At the r2SCAN-D4//ωB97X-D3(BJ) level, the gas-phase dissociative ionization e⁻ + MoO2EtCl → Mo(O)EtCl + O⁺ + 2 e⁻ (remark: not checked against measurements; a ground state's spin is unsure) shows a reaction threshold energy from thermochemistry at 0 K of 20.52 eV.
According to CCSD(T)//ωB97X-D3(BJ), the gas-phase ion-pair formation e⁻ + As(SiMe3)Cl2 → AsCl2⁻ + SiMe3⁺ + e⁻ (remark: not checked against measurements; a ground state's spin is unsure) has a reaction threshold energy from thermochemistry at 0 K of 7.22 eV.
At the B2GP-PLYP-D3(BJ)//ωB97X-D3(BJ) level, the gas-phase ion-pair formation e⁻ + OsH4 → OsH3⁺ + H⁻ + e⁻ (remark: not checked against measurements) shows a reaction threshold energy from thermochemistry at 0 K of 10.83 eV.
According to ωB97M-V//ωB97X-D3(BJ), the ionizing collision of an electron with a free TaOBr molecule producing TaBr + O⁺ + 2e (remark: not checked against measurements; a ground state's spin is unsure) has a reaction threshold energy from thermochemistry at 0 K of 21.51 eV.
According to PBE0-D3(BJ)//ωB97X-D3(BJ), the PBr⁺ + Br + 2e⁻ channel in electron ionization of gaseous PBr2 (remark: not checked against measurements) has a reaction threshold energy from thermochemistry at 0 K of 11.81 eV.
According to r2SCAN-D4//ωB97X-D3(BJ), the gas-phase dissociative ionization e⁻ + Te(SiMe3) → Te + SiMe3⁺ + 2 e⁻ (remark: not checked against measurements) has a reaction threshold energy from thermochemistry at 0 K of 9.14 eV.
According to PBE0-D3(BJ)//ωB97X-D3(BJ), CH⁻ formation by electron attachment to gas-phase CHBr with loss of a neutral bromine atom (remark: not checked against measurements; a ground state's spin is unsure) has a reaction threshold energy from thermochemistry at 0 K of 2.05 eV.
At the r2SCAN-D4//ωB97X-D3(BJ) level, the gas-phase dissociative ionization e⁻ + ScCl3(OMe2) → ScCl2(OMe2)⁺ + Cl + 2 e⁻ (remark: not checked against measurements) shows a reaction threshold energy from thermochemistry at 0 K of 11.23 eV.
According to PBE0-D3(BJ)//ωB97X-D3(BJ), the gas-phase dissociative electron attachment e⁻ + Nb(NtBu)Cl3 → Nb(NtBu)Cl2⁻ + Cl (remark: not checked against measurements; a ground state's spin is unsure) has a reaction threshold energy from thermochemistry at 0 K of 2.93 eV.
According to r2SCAN-D4//ωB97X-D3(BJ), the gas-phase dissociative ionization e⁻ + MoCpH2 → MoH2 + Cp⁺ + 2 e⁻ (remark: not checked against measurements) has a reaction threshold energy from thermochemistry at 0 K of 11.42 eV.
At the CCSD(T)//ωB97X-D3(BJ) level, the HfCl2(OH)⁺ + Cl + 2e⁻ channel in electron ionization of gaseous HfCl3(OH) (remark: not checked against measurements) shows a reaction threshold energy from thermochemistry at 0 K of 12.62 eV.
At the PBE0-D3(BJ)//ωB97X-D3(BJ) level, the gas-phase dissociative ionization e⁻ + Si(NH2)(NMe2)2 → Si(NMe2)2⁺ + NH2 + 2 e⁻ (remark: not checked against measurements) shows a reaction threshold energy from thermochemistry at 0 K of 9.92 eV.
At the CCSD(T)//ωB97X-D3(BJ) level, dissociative electron attachment to gas-phase Zr(SH)3 forming SH⁻ and Zr(SH)2 (remark: not checked against measurements; a ground state's spin is unsure) shows a reaction threshold energy from thermochemistry at 0 K of 1.81 eV.
According to r2SCAN-D4//ωB97X-D3(BJ), the gas-phase ion-pair formation e⁻ + AlMe3(NH3) → AlMe3⁻ + NH3⁺ + e⁻ (remark: not checked against measurements) has a reaction threshold energy from thermochemistry at 0 K of 10.88 eV.
According to PBE0-D3(BJ)//ωB97X-D3(BJ), the gas-phase dissociative ionization e⁻ + CNMe → NMe⁺ (rearranged) + C + 2 e⁻ (parent molecule: methyl isocyanide) has a reaction threshold energy from thermochemistry at 0 K of 16.29 eV.
At the ωB97M-V//ωB97X-D3(BJ) level, the gas-phase dissociative ionization e⁻ + CrO2HEt → CrO2Et⁺ + H + 2 e⁻ (remark: not checked against measurements) shows a reaction threshold energy from thermochemistry at 0 K of 11.21 eV.
According to r2SCAN-D4//ωB97X-D3(BJ), the gas-phase ion-pair formation e⁻ + ScHEt2 → ScEt2⁺ (rearranged) + H⁻ + e⁻ (remark: not checked against measurements) has a reaction threshold energy from thermochemistry at 0 K of 7.67 eV.
At the PBE0-D3(BJ)//ωB97X-D3(BJ) level, the Cr(OH) + O⁻ channel of DEA to gaseous CrO(OH) (remark: not checked against measurements) shows a reaction threshold energy from thermochemistry at 0 K of 3.68 eV.
At the ωB97M-V//ωB97X-D3(BJ) level, fragmentation of a free ReBr molecule into Re⁺ + Br⁻ by inelastic electron scattering (remark: not checked against measurements; a ground state's spin is unsure) shows a reaction threshold energy from thermochemistry at 0 K of 7.05 eV.
At the PBE0-D3(BJ)//ωB97X-D3(BJ) level, the gas-phase dissociative ionization e⁻ + SnMe2(CF3) → SnMe(CF3) + CH3⁺ + 2 e⁻ (remark: not checked against measurements) shows a reaction threshold energy from thermochemistry at 0 K of 11.63 eV.
According to PBE0-D3(BJ)//ωB97X-D3(BJ), the gas-phase dissociative ionization e⁻ + HfF2(NH3) → HfF2⁺ + NH3 + 2 e⁻ (remark: not checked against measurements; the spin-orbit correction may lower a closed shell slightly too much) has a reaction threshold energy from thermochemistry at 0 K of 8.46 eV.
At the r2SCAN-D4//ωB97X-D3(BJ) level, the gas-phase dissociative electron attachment e⁻ + OsO3F2 → OsO3F⁻ + F (remark: not checked against measurements) shows a reaction threshold energy from thermochemistry at 0 K of 0.42 eV.
According to ωB97M-V//ωB97X-D3(BJ), the SnCl2I + I⁻ channel of DEA to gaseous SnCl2I2 (remark: not checked against measurements) has a reaction threshold energy from thermochemistry at 0 K of -0.65 eV.
At the PBE0-D3(BJ)//ωB97X-D3(BJ) level, the gas-phase dissociative ionization e⁻ + BMe3(NMe3) → BMe3 + NMe3⁺ + 2 e⁻ (remark: not checked against measurements) shows a reaction threshold energy from thermochemistry at 0 K of 8.18 eV.